Simulation summary

| Formula | Theory | Remark | Result |
|---|---|---|---|
| tetragonal AgAlSe₂(101)/cubic InP(110) | r2SCAN+rVV10 | - | work of separation 0.63 J/m²; shortest distance across 2.46 Å; interface dipole -0.11 eV |
| cubic Nb(110)/cubic ScPd₃(110) | r2SCAN+rVV10 | - | work of separation 4.07 J/m²; shortest distance across 2.51 Å; contact potential 0.25 eV |
| interface between TiN(001) and anti-anatase-structured Mo₂N(100) | r2SCAN+rVV10 | - | work of separation 3.82 J/m²; contact angle 0 degrees; spacing 2.13 Å |
| cubic LiZn(110)/tetragonal AgInSe₂(110) | r2SCAN+rVV10 | this method failed a lab check: work of separation | work of separation 1.57 J/m² |